Computed values

crystal & space group & case & method & remark & result & measured \\
\hline
KLuO2 & P63/mmc & neutral interstitial H, 32-atom cell, chemical potentials of the pure elements & DFT (r2SCAN) & - & formation energy 2.97 eV & - \\
Mg2RuIn & P63/mmc & (0001) facet, d_slab = 16.7 Å & rev-vdW-DF2 & doubtful: it includes the strain energy of another functional's geometry & surface energy 1.06 J/m² & - \\
Mn3Ga & P21/m & Al dopant on a Ga site, 1 out of 8 & DFT-PBEsol & doubtful & substitution energy 0.30 eV & - \\
GaSe2 & P-1 & freestanding sheet, 1L nanosheet & TPSS & - & electron affinity 3.86 eV & - \\
Y2SnTe4 & C2/m & (001) facet, d_slab = 13.5 Å & DFT (r2SCAN) & - & surface energy 0.88 J/m² & - \\
Y5ScCu4 & P4/mmm & neutral Sc-on-Cu antisite defect (site 1 of 2), 40-atom cell, chemical potentials of the pure elements & MACE-MPA-0 (machine-learned potential) & - & formation energy 1.47 eV & - \\
CaMnCl6 & C2 & neutral Cl vacancy defect (site 2 of 3), 32-atom cell, chemical potentials of the pure elements & rVV10 & - & formation energy 1.33 eV & - \\
Mo4S2Te5Se & Pm & - & rVV10 & - & electron effective mass 0.61 electron masses & - \\
LaIr2Ge2 & P4/nmm & neutral Ge vacancy defect (5-fold site), 30-atom cell, chemical potentials of the pure elements & hybrid DFT (HSE06) & doubtful: it includes the strain energy of another functional's geometry & formation energy 3.89 eV & - \\
BaSrNCl & R3m & (11-20) facet, d_slab = 7.9 Å & hybrid DFT (HSE06) & - & surface energy 0.50 J/m² & - \\
Sr2Au2Ge3 & Cmcm & - & PET-OMat-S (machine-learned potential) & - & formation energy -0.55 eV per atom & - \\
FrBe2BO3F2 & R32 & Br substituting for O, 1 in 12 & DFT-PBEsol & - & computed widest gap near the Fermi level 5.144 eV; computed gap between filled and empty levels 0.000 eV & - \\
ordered Zr0.8Ti0.2C & I4/mmm & (110) facet, d_slab = 9.2 Å & EV93 & - & work function 3.36 eV & - \\
WVS4 & P-3m1 & Sc dopant on a vanadium site, 1 out of 6 & DFT-PBEsol & - & density of states within about 0.4 eV of the Fermi level 0.292 states/eV per atom; spin polarisation near the Fermi level -11.22 %; net spin moment of the cell 2.154 μB; largest spin moment on one atom 0.883 μB & - \\
Ru2RhCo3Al6 & Pm & neutral Co vacancy defect (site 2 of 3), supercell of 36 atoms & DFT (r2SCAN) & - & mean outward shift of the defect site's first shell of neighbours -0.001 Å; largest shift of a host atom 0.041 Å & - \\
CsHO & Pnma & - & DFT (LDA) & doubtful: it includes the strain energy of another functional's geometry & formation energy -1.54 eV per atom & CsHO (Cmcm): formation enthalpy = -100.2 kcal/mol (298 K) \\
MnPt3Cu & Cmcm & (010) facet, d_slab = 9.2 Å & DFT-PBEsol & not the ground state & surface energy 1.92 J/m² & - \\
Ca2AsH & Cmcm & neutral interstitial H, 32-atom cell, chemical potentials of the pure elements & DFT (r2SCAN) & - & formation energy 1.33 eV & - \\
MoCo2Pt & I-4m2 & (100) facet, d_slab = 7.3 Å & DFT (r2SCAN) & - & magnetic moment 0.81 μB per atom & - \\
Ba10Sr5O13Br2 & P1 & distant dopant pair & PET-OMat-S (machine-learned potential) & - & interaction energy of the pair (negative for attraction) 1.085 eV & - \\
HfPdSi & Pnma & - & hybrid DFT (HSE06) & - & computed band gap 0.00 eV & - \\
CrRu5Al4 & P4/mmm & - & DFT-PBEsol & - & transverse speed of sound in a polycrystal 3.790 km/s; elastic Debye temperature 533.9 K & - \\
TaVRuAl & F-43m & - & DFT (LDA) & - & magnetic moment 0.63 μB per atom & - \\
ZrSiO4 & I41/amd & - & hybrid DFT (HSE06) & - & computed widest gap near the Fermi level 6.470 eV; computed gap between filled and empty levels 6.470 eV & band gap = 6.5 eV (body-centred tetragonal, approximate experimental value) \\